DFT results

Within DD-PBE0 on HSE06 geometries, oxygen-site carbon (C_O) in m-ZrO₂ (charge -1, spin 1/2, on the O site with 4 Zr at a mean 2.21 Å, about C1 symmetry, nucleus: Zr with 6 O at 2.10 to 2.25 Å and 1 C at 2.24 Å, 2.24 Å from the atom with the most spin) (remark: this charge is never the stable one; the isotropic part is numerically unsure by about 3 MHz; the isotropic part lacks core polarization) is found to have an isotropic component of the ⁹¹Zr hyperfine tensor of 10.8 MHz.
Within DFT-HSE06, a hafnium vacancy paired with an oxygen vacancy (V_Hf–V_O) in ordered Hf₀.₅Zr₀.₅O₂ (space group Pc) (polar orthorhombic phase, Hf and Zr in alternate (001) planes, charge -1, spin 1/2, on the O site with 2 Hf and 1 Zr at a mean 2.11 Å, about C1 symmetry, nucleus: Zr with 7 O at 2.04 to 2.29 Å, 2.1 Å from the atom with the most spin) (remark: this charge is never the stable one; the isotropic part is numerically unsure by about 3 MHz; the isotropic part lacks core polarization) is found to have an isotropic component of the ⁹¹Zr hyperfine tensor of 13.5 MHz.